Computed values

| Compound | Space group | Theory | Electron mass (in the ab plane) [m_e] | Electron mass (along c) [m_e] |
|---|---|---|---|---|
| MgO | P4_2/mnm | r2SCAN | 0.38 | 0.40 |